First-principles data

r2SCAN predicts that K5AuP2 (space group P63/mmc) has a high-frequency dielectric constant of 5.25.